DFT results

## InGaZnO4 (amorphous, low density, 5.24 g/cm³), Zn atom (neighbours O at 1.96, 1.96 and 2.08 Å; nearest metal Zn at 2.89 Å; 1.95 Å from the defect) at an O vacancy holding one H (charge 0; as H on metal; the missing O was bonded to 1 Ga and 2 Zn; nearest metals Ga at 1.8 Å, Zn at 1.9 Å, Zn at 2.1 Å, Zn at 2.8 Å and Zn at 3.8 Å)
r²SCAN results
remark: a learned potential made the glass; it may ionize in a larger cell; this form is never the stable one in HSE06
s-projected atomic spin population (PAW sphere): 0.056 electrons
p contribution to the atom's net spin in its projector augmented-wave (PAW) sphere: 0.041 electrons
d-projected spin population within the atomic PAW sphere: 0.005 electrons